## Al6CuSb2 [P-62m]
SG4 results
remark: doubtful
DOS within ~0.2 eV of EF: 0.417 states/eV per atom

## Pd6SbTe2 [I4mm], (001) biaxial strain, ε = -0.5%
MS-PBEl results
DOS within ~0.2 eV of EF: 0.537 states/eV per atom

## B2NSb [R3m]
r2SCAN results
DOS within ~0.2 eV of EF: 0.129 states/eV per atom

## RuPt2AgCu4 [R-3m]
GAM results
DOS within ~0.2 eV of EF: 0.557 states/eV per atom
spin polarization near the Fermi level: -61.44 %
largest on-site spin moment: 1.817 μ_B

## In3WTi4 [P4/mmm]
MS-B86bl results
DOS within ~0.2 eV of EF: 0.756 states/eV per atom

## LaYSbBi [R3m]
optB88-vdW results
DOS within ~0.2 eV of EF: 0.143 states/eV per atom

## CrRu3 [Pmm2]
MS-PBEl results
DOS within ~0.2 eV of EF: 0.951 states/eV per atom
mean carrier speed at the Fermi energy: 3.946 10⁵ m/s

## GaIrFe6 [R-3m]
r2SCAN+rVV10 results
DOS within ~0.2 eV of EF: 0.493 states/eV per atom
spin polarization near the Fermi level: -30.02 %
largest on-site spin moment: 2.976 μ_B